Calculated properties

A Ga atom (bonded to 4 O; 2.99 Å from the defect) at an O vacancy (charge +2; the missing O was bonded to 2 In and 1 Ga; nearest metals In at 2.5 Å, Ga at 3.0 Å, In at 3.0 Å, Zn at 3.1 Å and In at 3.3 Å) in reduced-density amorphous InGaZnO₄ (ρ = 5.53 g cm⁻³) was studied in r2SCAN meta-GGA (remark: such values missed their lab check; a learned potential made the glass), where its quadrupole coupling C_Q of ⁷¹Ga equals -27.3 MHz and its field-gradient asymmetry η equals 0.64.